{"formula": "free-standing ZrO2 slab (parent phase: cubic Fm-3m, orientation: (110), cation layers: 5)", "case": "bare slab, symmetry preserved", "xc": "r2SCAN+rVV10", "remark": "not checked against measurements; keeps its phase only while its symmetry is held", "average surface M–O_3c bond length [angstrom]": 2.17, "mean Bader charge of 3-coordinate oxygen at the surface [e]": -1.33}
{"formula": "T-phase (P42/nmc) Hf0.5Zr0.5O2 (101) film with 5 layers of metal ions and vacuum on both sides", "case": "1 H2O adsorbed on each side of the slab per 45 Å² cell, Hf and Zr on alternating planes, indexed to a 3.6 × 3.6 × 5.2 Å bulk cell", "xc": "r2SCAN+rVV10", "remark": "not checked against measurements; sensitive to the arrangement of H", "mean bond length of oxygen with 3 cation neighbours on the face of higher vacuum level E_vac [angstrom]": 2.17, "mean net atomic charge from Bader analysis for oxygen bonded to 3 cations at the surface with the higher vacuum energy level [e]": -1.33, "mean bond length of oxygen with 4 cation neighbours on the face of higher vacuum level E_vac [angstrom]": 2.21, "mean net atomic charge from Bader analysis for oxygen bonded to 4 cations at the surface with the higher vacuum energy level [e]": -1.34, "⟨d(OH–cation)⟩ for OH bound to 1 cation (higher-vacuum-level surface) [angstrom]": 2.00, "average partial charge (Bader) on OH attached to 1 cation on the face where the vacuum level is higher [e]": -0.65}
{"formula": "a free-standing (-111) film of 5 cation layers cut from monoclinic (P21/c) HfO2", "case": "with 1 H2O taken up on each face per 44 Å² cell", "xc": "r2SCAN+rVV10", "remark": "not checked against measurements", "average surface M–O_3c bond length [angstrom]": 2.12, "mean Bader charge of 3-coordinate oxygen at the surface [e]": -1.31, "average surface M–O_4c bond length [angstrom]": 2.18, "mean Bader charge of 4-coordinate oxygen at the surface [e]": -1.34, "mean surface M–(μ_2-OH) distance [angstrom]": 2.22, "⟨q_Bader⟩ of μ_2-OH at the surface [e]": -0.69}